Computed values

* MgHg2S3 (Cmc21), at 300 K: r2SCAN+rVV10 wavenumber below which modes carry 50% of the heat in a polycrystal with 100 nm grains 27 cm-1, wavenumber below which modes carry 90% of the heat in a polycrystal with 100 nm grains 151 cm-1
* CaInBr3 (No. 63), p-type carriers: r2SCAN + SOC Seebeck coefficient at 600 K and a carrier concentration of 1e+18 cm⁻³ 651 μV K⁻¹, Seebeck coefficient at 600 K and a carrier concentration of 1e+19 cm⁻³ 454 μV K⁻¹, Seebeck coefficient at 600 K and a carrier concentration of 1e+20 cm⁻³ 261 μV K⁻¹, Seebeck coefficient at 600 K and a carrier concentration of 1e+21 cm⁻³ 102 μV K⁻¹
* Ba2ZnTeO6 (No. 225): r²SCAN (∂Eg/∂T)_V at 300 K -0.36 meV/K, band gap ZPR at fixed lattice parameters -309 meV, electron-phonon renormalization of the band gap at 300 K (fixed lattice) -359 meV
* K2Ti(IO3)6 (R-3), at 600 K: r²SCAN cubic-to-harmonic force ratio in percent at classical thermal displacements 23, percent of heat-carrying phonon scattering due to four-phonon processes 16, tunnelling contribution as a percentage of thermal conductivity 57
* V7Ge (No. 200): r²SCAN intrinsic resistivity at 300 K 91.0 micro-ohm cm
* CsCuO2 (No. 63): r²SCAN vibrational Helmholtz energy A_vib at 50 K 54 meV/atom, vibrational Helmholtz energy A_vib at 100 K 49 meV/atom, vibrational Helmholtz energy A_vib at 200 K 31 meV/atom, vibrational Helmholtz energy A_vib at 298 K 4 meV/atom, vibrational Helmholtz energy A_vib at 600 K -115 meV/atom, vibrational Helmholtz energy A_vib at 1000 K -329 meV/atom
* Al4CO4 (No. 36): r²SCAN stiffness coefficient c11 301 GPa, stiffness coefficient c12 99.3 GPa, stiffness coefficient c13 101 GPa, stiffness coefficient c22 180 GPa, stiffness coefficient c23 87.3 GPa, stiffness coefficient c33 218 GPa
* Li2SrSiO4 (P3121), holes: r2SCAN + SOC (remark: The holes are so heavy that they may hop rather than move in bands, which the calculation assumes) Seebeck coefficient at 300 K and a carrier concentration of 1e+18 cm⁻³ 733 μV K⁻¹, Seebeck coefficient at 300 K and a carrier concentration of 1e+19 cm⁻³ 535 μV K⁻¹, Seebeck coefficient at 300 K and a carrier concentration of 1e+20 cm⁻³ 338 μV K⁻¹, Seebeck coefficient at 300 K and a carrier concentration of 1e+21 cm⁻³ 148 μV K⁻¹